Calculated properties

Compound  Space group  System  Functional  Remark  Result
Ga8Te3S5  P1  P substituting for S (site 4 of 5), 1 in 10  HSE06+D3(BJ)  doubtful  total magnetic moment per cell 0.500 Bohr magnetons; maximum local spin moment 0.117 Bohr magnetons
HfRuGa  No. 189  (10-10) face, t_film = 12.1 Å  AM05  doubtful: it includes the strain energy of another functional's geometry  surface formation energy 2.6 J m⁻²
CaLa3Pt2Si2  No. 6  -  PET-OMAD-S (machine-learned potential)  -  transverse wave speed cT in a polycrystalline solid 1.741 km s⁻¹; Debye temperature derived from elastic moduli 200.3 K
Pt2Sn  No. 139  (100) face, t_film = 5.9 Å  PBEsol  -  D(E) averaged from about 0.2 eV below to about 0.2 eV above EF 0.587 states/eV per atom
La2WMoC3  No. 8  -  r2SCAN+SOC  -  D(E) averaged from about 0.2 eV below to about 0.2 eV above EF 0.370 states/eV per atom
ZrPdAs  P31m  Hf substituting for Zr, 1 in 9  r2SCAN-L  -  D(E) averaged from about 0.4 eV below to about 0.4 eV above EF 0.607 states/eV per atom
VPd9Sn2  No. 123  Si at the Sn position (Si_Sn), site fraction 1/4  HSE06  -  D(E) averaged from about 0.4 eV below to about 0.4 eV above EF 0.255 states/eV per atom; spin polarization P close to the Fermi level 9.90 %; maximum local spin moment 1.957 Bohr magnetons
GeGaF5  No. 15  -  AM05  -  calculated electronic band gap 4.0 eV
TaPt2  Immm  -  r2SCAN+SOC  -  calculated electronic band gap 0.0 eV
Cd3Zn3Te2S2Se2  No. 8  -  BEEF-vdW  -  atomic volume 28 Å³ per atom
NbCoP  No. 189  -  PET-OMat-S (machine-learned potential)  -  GH 102.3 GPa; E_VRH 263.5 GPa; elastic stiffness c11 345.4 GPa; elastic stiffness c12 131.0 GPa; elastic stiffness c13 158.5 GPa; elastic stiffness c33 281.2 GPa
Al2PSb  No. 122  (110) face, t_film = 4.1 Å  BEEF-vdW  -  conduction band minimum below the vacuum level 3.8 eV